Calculated properties

formula; symmetry; system; method; remark; highest phonon wavenumber at q = 0 (without LO–TO splitting) [cm-1]
CuSc2O; R3m, #160; biaxially strained by +1.5% in the (0001) plane; GGA-PBEsol; without LO-TO splitting; 360
CaIrGaZn; R3m, #160; -; GGA-PBEsol; without LO-TO splitting; 231